Crystal; Case; Method; Remark; Base-10 logarithm of the per-site net rate in s⁻¹ at 150 °C, assuming no competing reactions; Base-10 logarithm of the per-site net rate in s⁻¹ at 250 °C, assuming no competing reactions; Base-10 logarithm of the per-site net rate in s⁻¹ at 350 °C, assuming no competing reactions
amorphous SiO2 film surface with an areal OH density of 4.1/nm²; "reaction [CH2O3S]H* + RuO4 → [CH2O3S]ORuO2(OH)* at a full inhibitor layer of methanesulfonic acid (bound by MeSO3H + OH* → CH3SO3* + H2O; 3.4 per nm²), less one molecule per cell,, 1.45 nm² cell, gas at 10 Pa"; transition-state theory on HSE06-D3(BJ)//r²SCAN+rVV10; "not checked against measurements; an unconfirmed saddle; one patch of a glass that a learned potential made; the slab has a lower form; with estimated vibrations"; -9.7; -7.8; -6.5